[r²SCAN+rVV10] zirconium(IV) telluride (#186), +3.6% uniaxial strain along [11-20], other dimensions held: mean density of states in a window of roughly ±0.2 eV centred on EF = 0.210 states/eV per atom
[DFT (LDA)] CuAl2-type dichromium boride, +2% biaxial strain in the (001) plane: mean density of states in a window of roughly ±0.2 eV centred on EF = 0.979 states/eV per atom
[DFT-PBEsol] Cu2Al5 (#139): mean density of states in a window of roughly ±0.2 eV centred on EF = 0.378 states/eV per atom
[DFT (r2SCAN)] V2NiAs (#11): mean density of states in a window of roughly ±0.2 eV centred on EF = 0.790 states/eV per atom
[WC] In3Al2N4As (#44), -0.8% biaxial strain in the (001) plane: mean density of states in a window of roughly ±0.2 eV centred on EF = 0.086 states/eV per atom
[r²SCAN+rVV10] Ag7Ni (#12): mean density of states in a window of roughly ±0.2 eV centred on EF = 0.377 states/eV per atom
[N12-SX] Mg4CuGa (I422), +2.4% biaxial strain in the (110) plane: mean density of states in a window of roughly ±0.2 eV centred on EF = 0.295 states/eV per atom
[DFT-PBEsol] CaLaAuCd (F-43m): mean density of states in a window of roughly ±0.2 eV centred on EF = 0.707 states/eV per atom, average Fermi velocity = 4.246 10⁵ m/s, Voigt–Reuss–Hill shear modulus = 21.34 GPa, E_VRH = 56.93 GPa, elastic stiffness constant C11 = 79.08 GPa, elastic stiffness constant C12 = 46.19 GPa
[DFT (LDA)] BePbPSb (Cc), on the lattice of BeSnPSb: mean density of states in a window of roughly ±0.2 eV centred on EF = 0.105 states/eV per atom
[hybrid DFT (HSE06)] Y4ScSb5 (#87): mean density of states in a window of roughly ±0.2 eV centred on EF = 0.100 states/eV per atom
[PBEsol+SOC] LiCa2RuO6 (#87): mean density of states in a window of roughly ±0.2 eV centred on EF = 0.449 states/eV per atom, largest local magnetic moment (spin contribution) = 0.445 μ_B, magnitude of the largest atomic orbital magnetic moment = 0.076 μ_B
[LAK] K2AlF6 (#164), at 5 GPa: mean density of states in a window of roughly ±0.2 eV centred on EF = 1.345 states/eV per atom
[LDA (VWN)] Hf2InP (#194): mean density of states in a window of roughly ±0.2 eV centred on EF = 0.304 states/eV per atom
[GFN1-xTB (tight binding)] 1T-niobium(IV) sulfide (#164), at 2 GPa: mean density of states in a window of roughly ±0.2 eV centred on EF = 1.069 states/eV per atom, average Fermi velocity = 2.199 10⁵ m/s
[DFT (r2SCAN)] VZnCd2Pb3 (#12) (remark: not the ground state): mean density of states in a window of roughly ±0.2 eV centred on EF = 0.605 states/eV per atom, spin polarisation near the Fermi level = 24.26 %, largest local magnetic moment (spin contribution) = 2.885 μ_B
[HSE12s] MgCuSTe (#123), at 4.5 GPa: mean density of states in a window of roughly ±0.2 eV centred on EF = 0.290 states/eV per atom, average Fermi velocity = 6.222 10⁵ m/s
[r²SCAN+rVV10] Cd2Y3 (P4/mmm), at 6 GPa: mean density of states in a window of roughly ±0.2 eV centred on EF = 1.029 states/eV per atom
[hybrid DFT (HSE06)] Ta6PtAl (#200): mean density of states in a window of roughly ±0.2 eV centred on EF = 0.684 states/eV per atom
[HSE12s] TaPtNi2 (#123): mean density of states in a window of roughly ±0.2 eV centred on EF = 0.673 states/eV per atom, average Fermi velocity = 3.442 10⁵ m/s, Voigt–Reuss–Hill shear modulus = 92.71 GPa, E_VRH = 248.3 GPa, elastic stiffness constant C11 = 409.6 GPa, elastic stiffness constant C12 = 167.7 GPa
[DFT-PBEsol] SrAu3Pb (#129), on the lattice of SrAu3Ge: mean density of states in a window of roughly ±0.2 eV centred on EF = 0.423 states/eV per atom
[DFT-PBEsol] Ta5Mn3 (#123), +2.25% uniaxial strain along [001], other dimensions held: mean density of states in a window of roughly ±0.2 eV centred on EF = 0.380 states/eV per atom, strain-induced change in total energy = 8.371 meV per atom, uniaxial stress σ (positive in tension) = 8.172 GPa
[DFT (r2SCAN)] Ti2Rh (#139): mean density of states in a window of roughly ±0.2 eV centred on EF = 0.425 states/eV per atom, average Fermi velocity = 4.401 10⁵ m/s
[DFT (r2SCAN)] Hf3Co2NiSi3 (P3m1): mean density of states in a window of roughly ±0.2 eV centred on EF = 0.254 states/eV per atom
[hybrid DFT (HSE06)] AgInGa5 (#123): mean density of states in a window of roughly ±0.2 eV centred on EF = 0.254 states/eV per atom
[DFT (LDA)] In3GeBi (#11) (remark: doubtful): mean density of states in a window of roughly ±0.2 eV centred on EF = 0.463 states/eV per atom
[DFT-PBEsol] Ca2Pt2Al (#71), +1.5% uniaxial strain along [001], other dimensions held: mean density of states in a window of roughly ±0.2 eV centred on EF = 0.434 states/eV per atom, strain-induced change in total energy = 1.349 meV per atom, uniaxial stress σ (positive in tension) = 1.570 GPa
[r²SCAN+SOC] Cu2SnTe3 (#44), +1.5% biaxial strain in the (010) plane: mean density of states in a window of roughly ±0.2 eV centred on EF = 0.105 states/eV per atom, strain-induced change in total energy = 3.805 meV per atom, mean in-plane normal stress in the tension-positive convention = 1.377 GPa
[hybrid DFT (HSE06)] AgPd2Zn (P4/mmm), started as P4/mmm: mean density of states in a window of roughly ±0.2 eV centred on EF = 0.196 states/eV per atom, Voigt–Reuss–Hill shear modulus = 44.54 GPa, E_VRH = 119.9 GPa, ΔE (vs. Fm-3m phase) = -47.96 meV per atom, isotropic Poisson ratio (VRH) = 0.346, polycrystalline P-wave velocity = 4.239 km/s
[DFT-PBEsol] LaNi (Cmcm), +2% biaxial strain in the (001) plane, other dimensions held: mean density of states in a window of roughly ±0.2 eV centred on EF = 0.861 states/eV per atom, average Fermi velocity = 3.812 10⁵ m/s, strain-induced change in total energy = 6.651 meV per atom, mean in-plane normal stress in the tension-positive convention = 2.291 GPa
[DFT-PBEsol] Zn8Ag (#139): mean density of states in a window of roughly ±0.2 eV centred on EF = 0.347 states/eV per atom
[vdW-DF2] NbCo3B2 (#191): mean density of states in a window of roughly ±0.2 eV centred on EF = 0.544 states/eV per atom
[AM05] Fe3Co5Pd2 (#156): mean density of states in a window of roughly ±0.2 eV centred on EF = 1.164 states/eV per atom, spin polarisation near the Fermi level = -67.36 %, largest local magnetic moment (spin contribution) = 2.715 μ_B